DFT (r2SCAN) gives Lu₂ZnSi₂ (lutetium zinc silicide) in Immm, orthorhombic a density of states within about 0.2 eV of the Fermi level of 0.543 states/eV per atom, a shear modulus (Hill average) of 65.13 GPa, a Young's modulus (Hill average) of 159.1 GPa, a Poisson's ratio (Hill average) of 0.222, a longitudinal speed of sound in a polycrystal of 4.671 km/s and a transverse speed of sound in a polycrystal of 2.794 km/s.
DFT-PBEsol gives Ti2Fe2Rh2GaAl in P-4m2 an elastic constant C44 of 119.7 GPa, a Poisson's ratio (Hill average) of 0.272, a longitudinal speed of sound in a polycrystal of 6.713 km/s, a transverse speed of sound in a polycrystal of 3.759 km/s and an elastic Debye temperature of 532.2 K.
evGW@r²SCAN gives GeSe₂ in P4₁2₁2, tetragonal a calculated band gap of 2.5 eV. As measured, GeSe2 (amorphous) has an optical gap of 2.2 eV (optical absorption).
SCAN predicts that Y2Pt6Al in C2/m (remark: doubtful: it includes the strain energy of another functional's geometry) has an energy of formation of -1.3 eV/atom.
SCAN gives the Ir-Rh-Ag compound Ir₂Rh₃Ag in P3m1, trigonal (+1.5% uniaxial strain along [0001], other dimensions held) a density of states within about 0.2 eV of the Fermi level of 1.204 states/eV per atom.
EV93 predicts that the Nb-Co-Pt compound Nb₃Co₃Pt₂ in Pmm2, orthorhombic has a density of states within about 0.2 eV of the Fermi level of 0.943 states/eV per atom, a spin polarisation near the Fermi level of -15.49 % and a largest spin moment on one atom of 1.630 μB.
M05 gives TlInCl₆ (thallium indium chloride) in C2, monoclinic a calculated band gap of 4.9 eV.
DFT (r2SCAN) predicts that SrYAuS3 in Cmcm has a volume of 23 Å³/atom.
AM05 gives Na2AlH5 in P4/mmm a calculated smallest direct gap of 2.109 eV.
hybrid DFT (HSE06) predicts that Mg₂Se₂TeZn in I4̄m2, tetragonal has a lattice constant a of 4.255 Å, a lattice constant c of 18.16 Å, a density of 4.035 g/cm³, a mean distance to the nearest neighbour of 2.575 Å, a shortest distance from Te to its first shell of neighbours of 2.747 Å and a longest distance from Te to its first shell of neighbours of 2.747 Å.
HISS predicts that Ni7Ge in P-6m2 (+2.4% biaxial strain in the (0001) plane) (remark: doubtful: the cell isn't fully relaxed) has a volume of 12 Å³/atom.
HSE06+D3(BJ) gives W₂VSnS₈ (tungsten vanadium tin sulfide) in Imm2, orthorhombic (-2.25% biaxial strain in the (010) plane) a calculated band gap of 0.0 eV.